orthorhombic AgFeO4Se (No. 19) was studied in r2SCAN+U+rVV10, where its volume equals 13 Å³/atom.